DFT results

Formula & Functional & Modulus of the iridium nuclear quadrupole coupling e²Qq/h [MHz] & Highest Ir NQR frequency [MHz] \\
\hline
alpha-IrV & r²SCAN & 111 & 58.8 \\